{"compound": "the aqueous equilibrium [CrO2(OH)2] + C2H5NO2 ⇌ [CrO3(C2H5NO2)] + H2O", "system": "ligand, in any protonation state: glycinate", "method": "ωB97M-V/SMD//B3LYP-D4 with 12 explicit outer waters", "remark": "not checked against measurements, and ωB97M-V/SMD's mean absolute error on binding constants is 2.5 log units; a species often fell apart among outer waters", "base-10 logarithm of the equilibrium constant at 25 °C": 5.1, "standard Gibbs free energy change for the reaction at 25 °C [kJ/mol]": -29.3}
{"compound": "aqueous ligand-exchange step [TeO(C2H4NO2)(OH)4]⁻ + C2H5NO2 = [TeO2(C2H4NO2)2(OH)]⁻ + 2 H2O", "system": "ligand, in any protonation state: glycinate", "method": "ωB97M-V/C-PCM//B3LYP-D4 with no outer waters", "remark": "not checked against measurements, and ωB97M-V/SMD's mean absolute error on binding constants is 9.3 log units", "base-10 logarithm of the equilibrium constant at 25 °C": -6.4}
{"compound": "the aqueous equilibrium [WO2(C2H4NO2)(OH)2]⁻ + C2H5NO2 ⇌ [WO3(C2H4NO2)(C2H5NO2)]⁻ + H2O", "system": "ligand, in any protonation state: glycinate", "method": "DLPNO-CCSD(T)/CBS//B3LYP-D4 plus ωB97M-V/SMD solvation with no outer waters", "remark": "not checked against measurements, and ωB97M-V/SMD's mean absolute error on binding constants is 9.3 log units", "base-10 logarithm of the equilibrium constant at 25 °C": -0.2}
{"compound": "1:1 complex formation in water (ReO3(OH)(H2O) + C3H4O4 ⇄ ReO3(C3H3O4)(H2O)2)", "system": "ligand, in any protonation state: malonate", "method": "DLPNO-CCSD(T)/CBS//B3LYP-D4 plus ωB97M-V/SMD solvation with no outer waters", "remark": "not checked against measurements, and ωB97M-V/SMD's mean absolute error on binding constants is 9.3 log units", "base-10 logarithm of the equilibrium constant at 25 °C": -3.4}
{"compound": "aqueous complexation of [Zr(OH)2(H2O)6]²⁺ by C2H6O2 yielding [Zr(C2H5O2)(OH)(H2O)5]²⁺ + 2 H2O", "system": "ligand, in any protonation state: ethylene glycol", "method": "DLPNO-CCSD(T)/CBS//B3LYP-D4 plus ωB97M-V/SMD solvation with no outer waters", "remark": "not checked against measurements, and ωB97M-V/SMD's mean absolute error on binding constants is 9.3 log units", "base-10 logarithm of the equilibrium constant at 25 °C": 2.1}
{"compound": "aqueous-phase complexation reaction TaO(OH)3(H2O)2 + C6H15NO3 ⇌ Ta(C6H12NO3)(OH)2 + 4 H2O", "system": "ligand, in any protonation state: triethanolamine", "method": "LC-ωPBE-D3(BJ)/SMD//B3LYP-D4 with no outer waters", "remark": "not checked against measurements, and ωB97M-V/SMD's mean absolute error on binding constants is 9.3 log units", "base-10 logarithm of the equilibrium constant at 25 °C": 17.5}
{"compound": "conversion of [WO3(OH)]⁻ and C2H4O3 into [WO2(C2H2O3)(OH)(H2O)]⁻ in water", "system": "ligand, in any protonation state: glycolate", "method": "ωB97M-V/SMD//B3LYP-D4 with 12 explicit outer waters", "remark": "not checked against measurements, and ωB97M-V/SMD's mean absolute error on binding constants is 2.5 log units", "base-10 logarithm of the equilibrium constant at 25 °C": 7.8, "standard Gibbs free energy change for the reaction at 25 °C [kJ/mol]": -44.3}
{"compound": "aqueous complexation of [Zr(OH)2(H2O)6]²⁺ by C3H6O3 yielding [Zr(C3H4O3)(H2O)6]²⁺ + 2 H2O", "system": "ligand, in any protonation state: L-lactate", "method": "ωB97M-V/SMD//B3LYP-D4 with no outer waters", "remark": "not checked against measurements, and ωB97M-V/SMD's mean absolute error on binding constants is 9.3 log units", "base-10 logarithm of the equilibrium constant at 25 °C": 6.0, "standard Gibbs free energy change for the reaction at 25 °C [kJ/mol]": -34.4}
{"compound": "the aqueous equilibrium [WO3(OH)]⁻ + C4H6O5 ⇌ [WO2(C4H4O5)(OH)]⁻ + H2O", "system": "ligand, in any protonation state: L-malate", "method": "PBE0-D3(BJ)/SMD//B3LYP-D4 with 12 explicit outer waters", "remark": "not checked against measurements, and ωB97M-V/SMD's mean absolute error on binding constants is 2.5 log units", "base-10 logarithm of the equilibrium constant at 25 °C": 8.1}
{"compound": "the aqueous equilibrium [Zr(C5H7O2)(OH)(H2O)4]²⁺ + C5H8O2 ⇌ [Zr(C5H7O2)2(H2O)4]²⁺ + H2O", "system": "ligand, in any protonation state: acetylacetonate", "method": "PBE0-D3(BJ)/SMD//B3LYP-D4 with 12 explicit outer waters", "remark": "not checked against measurements, and ωB97M-V/SMD's mean absolute error on binding constants is 2.5 log units", "base-10 logarithm of the equilibrium constant at 25 °C": 6.7}
{"compound": "aqueous complexation of [TiO(H2O)5]²⁺ by C7H6O3 yielding [Ti(C7H5O3)(OH)(H2O)3]²⁺ + 2 H2O", "system": "ligand, in any protonation state: salicylate", "method": "PBE0-D3(BJ)/SMD//B3LYP-D4 with no outer waters", "remark": "not checked against measurements, and ωB97M-V/SMD's mean absolute error on binding constants is 9.3 log units", "base-10 logarithm of the equilibrium constant at 25 °C": 0.9}
{"compound": "reaction of [Sn(OH)6]²⁻ with C6H6O2 in water to give [Sn(C6H4O2)(OH)4]²⁻ plus 2 H2O", "system": "ligand, in any protonation state: catecholate", "method": "PBE0-D3(BJ)/SMD//B3LYP-D4 with 12 explicit outer waters", "remark": "not checked against measurements, and ωB97M-V/SMD's mean absolute error on binding constants is 2.5 log units", "base-10 logarithm of the equilibrium constant at 25 °C": 11.1}